compound & symmetry & system & theory & remark & result \\
\hline
Al5Ga2As4Sb3 & R3m & neutral Sb_As (site 1 of 4), supercell of 42 atoms & HSE12 & - & calculated width of the largest electronic gap close to EF 1.123 eV; calculated highest occupied to lowest unoccupied eigenvalue gap 1.123 eV \\
Zn3RuCa2 & R-3m & Li_Ca, 1/8 substitution & HSE & - & ΔE_sub 0.01 eV \\
auricupride (Cu3Au) & - & Li_Cu, 1/24 substitution & r²SCAN+rVV10 & - & near-Fermi-level density of states (DOS, window half-width ≈ 0.4 eV) 0.283 states/eV per atom \\
Y2Ge2O7 & C2/m & - & DFT-LDA & doubtful: it includes the strain energy of another functional's geometry & enthalpy of formation -2.91 eV atom⁻¹ \\
ordered In0.5Ga0.5P0.5Sb0.5 & I212121 & neutral Ga_In, supercell of 32 atoms & HSE & - & calculated width of the largest electronic gap close to EF 0.956 eV; calculated highest occupied to lowest unoccupied eigenvalue gap 0.956 eV \\
ordered FeSi1.25Ge0.75 & C2 & - & PET-OMat-S (machine-learned potential) & - & incompressibility 124 GPa \\
SnCuSbSe3 & P21/m & (110) surface, 10.7 Å thick & HSE & - & calculated electronic band gap 1.32 eV \\
ZnLiNaTe2 & P3m1 & (11-20) surface, 8.8 Å thick & HSE & - & E_surf 0.26 J m⁻² \\
ordered Ta0.5Nb0.5SiP & P4mm & C_P (next to 4 Nb, 4 P and 1 Ta), 1/16 substitution & HSE & - & near-Fermi-level density of states (DOS, window half-width ≈ 0.4 eV) 0.186 states/eV per atom \\
Ga4InCd3Zn4 & I4mm & - & r²SCAN & - & calculated electronic band gap 0.00 eV \\
Ga3In4Sb7 & I-4m2 & Ge_Ga (site 2 of 2), 1/6 substitution & PET-MAD-S 1.6 (machine-learned potential) & - & ΔE_sub 0.87 eV \\
Al3Cu2Co & P3m1 & (11-20) surface, 8.2 Å thick & GGA-PBEsol & - & magnetization M 0.10 μ_B/atom \\
B2 RuTi & Pm-3m & Cd_Ti, 1/16 substitution & r²SCAN & - & ΔE_sub 2.20 eV \\
In2Te3 & P1 & Al_In (4-fold site), 1/14 substitution & rVV10 & - & ΔE_sub -0.29 eV \\
AgF3 & Im-3 & neutral Cu interstitial, 32-atom cell & r²SCAN & - & largest displacement magnitude among host-lattice atoms 1.667 Å \\
Al2InNAs2 & I-4m2 & neutral As_i, supercell of 30 atoms & HSE & - & calculated width of the largest electronic gap close to EF 0.722 eV; calculated highest occupied to lowest unoccupied eigenvalue gap 0.000 eV \\
ordered Sr4Te0.5Se2.5 & C2/m & - & HSE & doubtful: it includes the strain energy of another functional's geometry & mixing enthalpy with respect to R-3m Sr4Te3 and R-3m Sr4Se3 10.69 meV/atom \\
Sn2NbS6 & C2/m & 2D sheet, 1L nanosheet & DFT-LDA & - & near-Fermi-level density of states (DOS, window half-width ≈ 0.2 eV) 0.210 states/eV per atom \\
Ba2P & Fd-3m & (001) surface, 6.6 Å film & PET-OMAD-S (machine-learned potential) & - & E_surf 0.23 J m⁻² \\
Pt3HfS3Se5 & Cm & neutral Vac_Se (site 2 of 5), 24-site supercell, all Δμ = 0 relative to the elemental phases & r²SCAN+D3(BJ) & - & E_f 1.90 eV \\
ZnLaSi & I41md & (110) surface, 7.5 Å thick & HISS & doubtful: it includes the strain energy of another functional's geometry & E_surf 1.21 J m⁻² \\
ordered TiTa0.5Nb0.5C2 & P4mm & (110) surface, 8.8 Å thick & r²SCAN+SOC & doubtful: it includes the strain energy of another functional's geometry & E_surf 1.62 J m⁻² \\
BiI2Br & P1 & - & rVV10 & - & hole conductivity effective mass (directional harmonic mean) 1.044 m_0; shear modulus (VRH average) 6.37 GPa; aggregate Young's modulus Y (VRH) 16.54 GPa; highest zone-center phonon frequency of the computed cell 142.1 1/cm; mixing enthalpy with respect to R-3 BiBr3 and R-3 BiI3 5.169 meV/atom; νH 0.297 \\
Ga2Rb2As2O & C2/m & - & GGA-PBEsol & - & incompressibility 32 GPa \\